Computed values

amorphous Si3N4 with 4.3 F and 4.3 NH per nm², etch step (*N)3SiF + HF(g) + HF(g) → (*N)2SiF2 + *NH + HF(g) (HF breaking the Si-N back bond, with a second HF as the proton's relay), at the Si that starts bonded to F at 1.58, N at 1.73, N at 1.77 and N at 1.80 Å, whose 1.80 Å bond breaks, 1.16 nm² cell; HSE06-D3(BJ)//r2SCAN+rVV10 (remark: r2SCAN+rVV10 missed its lab check on barriers; a lower path may exist; its edge-sharing tetrahedra may be unusually reactive; one patch of a glass that a learned potential made; one site of one small amorphous model; the surface is metastable, as it has a lower form); activation energy from the adsorbed state: 1.54 eV; E(TS) − E(separated reactants): 0.47 eV; transition-state energy relative to the adsorbed products: 3.01 eV
Si(100)-2×1 with each dimer capped by one NH2 and one H and all NH2 aligned along one side of the row, etch step (*Si)2(*SiH)Si(NH2) + HF(g) → (*Si)(*SiH)SiF(NH2) + *SiH (HF breaking the Si-Si back bond), 1.18 nm² cell; HSE06-D3(BJ)//r2SCAN+rVV10 with a ωB97M-V cluster correction (remark: r2SCAN+rVV10 missed its lab check on barriers); activation energy from the adsorbed state: 1.92 eV; E(TS) − E(separated reactants): 1.21 eV; ΔE‡_rev: 1.97 eV